First-principles data

At the DFT-r2SCAN level, VGa2F4 [I4/mmm, #139] shows a heat of formation of -2.3 eV atom⁻¹.
According to DD-r²SCANH, In2BiSbS2 [Cm] has a theoretical energy gap of 1.5 eV.
At the DFT-HSE06 level, SrPb5Te6 [C2/m, #12] shows a density ρ of 7.427 g/cm^3, an average nearest-neighbour interatomic distance of 3.254 Å, a unit-cell edge length a of 8.029 Å, a b lattice parameter of 13.90 Å, a unit cell dimension c of 8.026 Å and a cell angle beta (conventional cell) of 109.5 deg.
At the HSE12+SOC level, Ca2Y6Ga3Si [I4mm, #107] shows a N(E) within ~0.4 eV of EF of 0.555 states/eV per atom.
At the GAM level, lanthanum scandate [P63/mmc, #194] (remark: doubtful: it includes the strain energy of another functional's geometry) shows a heat of formation of -3.1 eV atom⁻¹.
According to DFT (LDA), Pt3Al [Pm-3m, #221] (under biaxial strain of +0.8% in the (110) plane) has a frequency of the lowest Γ-point optical mode (negative values denote imaginary frequencies) of 100.9 cm^-1.
According to DFT-PBEsol, LuCuAl [P63mc] (on the lattice of LuCuSn) has a ρ0 × λ (∥ c) of 7.271 10⁻¹⁶ Ω m².
According to MACE-MPA-0 (machine-learned potential), K3RbIn2Sb2 [Pm, #6] has a volume per atom of 39 A^3/atom.